DFT results

At the r2SCAN with HSE06's shift level, amorphous Sb55Ga11Se18Te16 (remark: a learned potential made the glass; this method failed a lab check: Tauc gap, between like materials) shows a calculated E$_{Tauc}$ of 0.387 eV.
At the r2SCAN+rVV10 level, glassy Ge$_{9}$Si$_{10}$As$_{27}$Se$_{54}$ (at.%) (remark: a learned potential made the glass) shows a mass density of 4.049 g/cm^3, an elastic modulus of 15.9 GPa, an average coordination number of 2.65, an avg. bond length of 2.388 Å and a formation energy per atom (E$_{form}$) of -0.170 eV/atom.
According to r2SCAN, glassy In$_{2}$O$_{3}$–ZnO (60 mol% In$_{2}$O$_{3}$, 40 mol% ZnO) (remark: a learned potential made the glass) has a total dielectric constant (electronic + ionic) of 15.7.
According to r2SCAN, glassy Hf$_{0.59}$La$_{0.2}$Si$_{0.11}$Al$_{0.1}$O$_{0.83}$N$_{0.68}$ (remark: a learned potential made the glass) has a total dielectric constant (electronic + ionic) of 20.7.
At the r2SCAN level, glassy ZnO-In$_{2}$O$_{3}$ (molar ratio 88.9:11.1) (remark: a learned potential made the glass) shows a total dielectric constant (electronic + ionic) of 13.8.
According to r2SCAN with HSE06's shift, amorphous Al55Si26P19 oxide (remark: a learned potential made the glass) has a calculated E$_{Tauc}$ of 6.53 eV and a RI at 633 nm of 1.559.
At the r2SCAN+rVV10 level, glassy Ge$_{5}$Te$_{57}$Se$_{38}$ (at.%) (remark: a learned potential made the glass) shows a mass density of 5.204 g/cm^3, an elastic modulus of 17.7 GPa, an average coordination number of 2.29, an avg. bond length of 2.635 Å and a formation energy per atom (E$_{form}$) of 0.0633 eV/atom.
At the r2SCAN level, glassy (SiO$_{2}$)$_{0.594}$(B$_{2}$O$_{3}$)$_{0.143}$(ZrO$_{2}$)$_{0.263}$ (remark: a learned potential made the glass) shows a total dielectric constant (electronic + ionic) of 6.95.
At the a learned potential level, glassy As$_{18}$Se$_{68.9}$S$_{13.1}$ (at.%) shows a mass density of 3.869 g/cm^3, an atomic number density of 32.32 atoms/nm³ and an average coordination number of 2.18.
At the r2SCAN with HSE06's shift level, glassy SnO$_{2}$-ZnO (molar ratio 76:24) (remark: a learned potential made the glass) shows a RI at 633 nm of 2.078.
At the r2SCAN with HSE06's shift level, glassy Ge$_{9}$Se$_{91}$ (at.%) (remark: a learned potential made the glass; this method failed a lab check: Tauc gap, between like materials) shows a calculated E$_{Tauc}$ of 1.56 eV.
At the r2SCAN level, melt-quenched amorphous Co$_{71}$Nb$_{14}$B$_{15}$ (at.%) (remark: a learned potential made the glass) shows a mass density of 8.538 g/cm^3, an average coordination number of 12.1, an avg. bond length of 2.493 Å and a formation energy per atom (E$_{form}$) of 0.00737 eV/atom.
At the r2SCAN+D3 level, glassy Ge$_{15}$Si$_{15}$Sb$_{14}$Te$_{43.1}$Se$_{12.9}$ (at.%) (remark: a learned potential made the glass) shows a formation energy per atom (ΔE$_{f}$) of -0.0361 eV/atom.
According to r2SCAN+rVV10, glassy (Al$_{2}$O$_{3}$)$_{0.538}$(BaO)$_{0.462}$ (remark: a learned potential made the glass) has a mass density of 3.903 g/cm^3, an elastic modulus of 79.5 GPa, an average cation CN of 5.04, an avg. bond length of 2.214 Å and a formation energy per atom (E$_{form}$) of -3.25 eV/atom.
According to r2SCAN with HSE06's shift, glassy Si$_{12}$Te$_{80}$Se$_{8}$ (at.%) (remark: a learned potential made the glass) has a RI at 1550 nm of 4.262.
According to r2SCAN+rVV10, glassy Ge$_{26}$As$_{36}$Te$_{38}$ (at.%) (remark: a learned potential made the glass) has a mass density of 5.191 g/cm^3, an elastic modulus of 26.4 GPa, an average coordination number of 2.89, an avg. bond length of 2.574 Å and a formation energy per atom (E$_{form}$) of 0.0767 eV/atom.